Simulation summary

DFT-r2SCAN run on BaO2 (barium dioxide) (space group P63/mmc) finished: mass per unit volume = 4.75 g/cm³, signed distance to the hull of all other phases (positive above) = 65 meV/atom, atomisation energy per atom = 4.59 eV/atom [expt.: BaO2 (tetragonal, I4/mmm): density 5.43 g/cm³]
r2SCAN+D4 run on (As4S4)(NH3)2 (space group P1) finished: mass per unit volume = 2.74 g/cm³
r2SCAN+rVV10 run on Cs2Cu2Cl5 (space group P4/mmm) finished: mass per unit volume = 4.02 g/cm³, signed distance to the hull of all other phases (positive above) = 25 meV/atom, atomisation energy per atom = 3.29 eV/atom, total density of states (TDOS) at EF = 0.06 per eV per atom
rev-vdW-DF2 run on TlLu2AsS2 (space group P-3m1) finished: mass per unit volume = 7.93 g/cm³, signed distance to the hull of all other phases (positive above) = 7 meV/atom
r2SCAN+U run on Ba2FeF6 (space group I4/mmm) finished: mass per unit volume = 5.34 g/cm³, signed distance to the hull of all other phases (positive above) = 8 meV/atom
DFT-r2SCAN run on U2Ir3Si5 (space group Ibam) finished: mass per unit volume = 11.81 g/cm³, signed distance to the hull of all other phases (positive above) = -28 meV/atom, atomisation energy per atom = 6.42 eV/atom, total density of states (TDOS) at EF = 0.53 per eV per atom
DFT-r2SCAN run on SrO3 (space group Aea2) finished: mass per unit volume = 3.95 g/cm³, signed distance to the hull of all other phases (positive above) = 67 meV/atom, atomisation energy per atom = 4.09 eV/atom
DFT-r2SCAN run on URuGe (space group Pnma) finished: mass per unit volume = 12.09 g/cm³, signed distance to the hull of all other phases (positive above) = 15 meV/atom, atomisation energy per atom = 5.75 eV/atom, total density of states (TDOS) at EF = 0.72 per eV per atom
DFT-r2SCAN run on CsCd4As3 (space group P4/mmm) finished: mass per unit volume = 5.96 g/cm³, signed distance to the hull of all other phases (positive above) = -14 meV/atom, atomisation energy per atom = 2.06 eV/atom
r2SCAN+rVV10 run on TlHg2Br5 (space group P21/m) finished: mass per unit volume = 6.61 g/cm³, signed distance to the hull of all other phases (positive above) = 25 meV/atom, atomisation energy per atom = 2.04 eV/atom
r2SCAN+rVV10 run on CaTaO2N (space group Pna21) finished: mass per unit volume = 7.30 g/cm³, signed distance to the hull of all other phases (positive above) = -3 meV/atom, atomisation energy per atom = 6.94 eV/atom
DFT-r2SCAN run on MgPd (space group P4/mmm) finished: mass per unit volume = 6.93 g/cm³, atomisation energy per atom = 3.62 eV/atom, total density of states (TDOS) at EF = 0.33 per eV per atom
DFT-r2SCAN run on GdAu2In7 (space group I4/mmm) finished: mass per unit volume = 9.33 g/cm³, signed distance to the hull of all other phases (positive above) = 28 meV/atom, atomisation energy per atom = 3.14 eV/atom, total density of states (TDOS) at EF = 0.37 per eV per atom
DFT-r2SCAN run on vacancy-ordered double perovskite cesium hexaiodoplatinate(IV) finished: mass per unit volume = 5.25 g/cm³, atomisation energy per atom = 2.59 eV/atom
r2SCAN+U run on Rb2ScCrF6 (space group I4/mmm) finished: mass per unit volume = 3.71 g/cm³
DFT-PBE run on K2PtF6 (space group P-3m1) finished: mass per unit volume = 4.44 g/cm³, signed distance to the hull of all other phases (positive above) = 6 meV/atom, atomisation energy per atom = 3.74 eV/atom
r2SCAN+rVV10 run on InTaS2 (space group R3m) finished: mass per unit volume = 7.24 g/cm³, atomisation energy per atom = 5.28 eV/atom, total density of states (TDOS) at EF = 0.375 per eV per atom
DFT-r2SCAN run on Eu4As2O (space group I4/mmm) finished: mass per unit volume = 7.18 g/cm³, signed distance to the hull of all other phases (positive above) = -3 meV/atom, atomisation energy per atom = 4.33 eV/atom, total density of states (TDOS) at EF = 0.08 per eV per atom
DFT-r2SCAN run on Ac2Cu2O5 (space group P4/mbm) finished: mass per unit volume = 9.14 g/cm³, signed distance to the hull of all other phases (positive above) = -15 meV/atom, atomisation energy per atom = 5.60 eV/atom
r2SCAN+rVV10 run on AcSbAs (space group Cmce) finished: mass per unit volume = 7.85 g/cm³, signed distance to the hull of all other phases (positive above) = 32 meV/atom, atomisation energy per atom = 4.38 eV/atom, total density of states (TDOS) at EF = 0.25 per eV per atom
DFT-r2SCAN run on ZnCr2Se4 (space group P63mc) finished: mass per unit volume = 5.54 g/cm³, signed distance to the hull of all other phases (positive above) = 35 meV/atom, atomisation energy per atom = 3.48 eV/atom [expt.: ZnCr2Se4 (spinel, Fd-3m): density 5.49 g/cm³ (pycnometric)]
r2SCAN+rVV10 run on rock-salt YN (space group Fm-3m) finished: mass per unit volume = 5.87 g/cm³, signed distance to the hull of all other phases (positive above) = -345 meV/atom, atomisation energy per atom = 6.61 eV/atom [expt.: density 5.887 g/cm³ (X-ray), cohesive energy 1197 kJ/mol (heats of formation)]
DFT-r2SCAN run on ordered TiSb0.5P0.5 (space group P63/mmc) finished: mass per unit volume = 5.72 g/cm³, signed distance to the hull of all other phases (positive above) = -62 meV/atom, atomisation energy per atom = 4.84 eV/atom, total density of states (TDOS) at EF = 0.35 per eV per atom
DFT-r2SCAN run on Sc2Pt2In (space group P3m1) finished: mass per unit volume = 9.84 g/cm³, atomisation energy per atom = 5.47 eV/atom, total density of states (TDOS) at EF = 0.692 per eV per atom